## orthorhombic CuMnCrS4 (Imma), absolute temperature 600 K
DFT-r2SCAN results
remark: metallic, and in good metals electrons carry most of the heat; the lattice part leaves out scattering by electrons, so may be too high
κL along a: 6.5 W/m-K
κL along b: 6.7 W/m-K
c-axis lattice thermal conductivity: 7.1 W/m-K

## D022 TaAl3 (I4/mmm)
HSE06+SOC results
ratio of electrical conductivity to relaxation time at room temperature without doping: 51 ×10¹⁸ per Ω m s
ratio of electrical conductivity to relaxation time at 600 K without doping: 58 ×10¹⁸ per Ω m s
ratio of electrical conductivity to relaxation time at 900 K without doping: 65 ×10¹⁸ per Ω m s

## monoclinic BiTeSe (C2/m)
r²SCAN+SOC results
remark: The undoped crystal's own electrons and holes change the coefficient by 10 μV/K or more up to 10¹⁹ per cm³ at 300 K, up to 10²⁰ at 600 K and up to 10²⁰ at 900 K, and the second set's often at heavier doping and lower temperature too. Those values, of which some even have their sign reversed, hang on the gap, and on giving electrons and holes the same relaxation time. r2SCAN usually makes a gap too narrow. HSE06 gives these bands a gap of 0.04 eV
undoped Seebeck coefficient along the best-conducting direction at room temperature: 179 uV/K
undoped Seebeck coefficient along the best-conducting direction at 600 K: -170 uV/K
undoped Seebeck coefficient along the best-conducting direction at 900 K: -173 uV/K
intrinsic Seebeck coefficient along the second most conductive axis at room temperature: -94 uV/K
intrinsic Seebeck coefficient along the second most conductive axis at 600 K: 179 uV/K
intrinsic Seebeck coefficient along the second most conductive axis at 900 K: 145 uV/K

## orthorhombic MgHf2O5 (Cmcm)
DFT-r2SCAN results
directionally averaged linear thermal expansion coefficient αL at 1000 K: 7.2 ppm/°C
directionally averaged linear thermal expansion coefficient αL at 1300 K: 7.3 ppm/°C